First-principles data

orthorhombic tin disulfide (100) [Pnma] by r2SCAN+rVV10 → ionization potential 6.7 eV [experiment: SnS2 (P-3m1): ionisation energy 6.44 eV (single crystal, 300 K, slight surface contamination, possible band bending, XPS)]
Gd3TiO5N [Cmc21], (110) surface by DFT (r2SCAN) → ionization potential 4.8 eV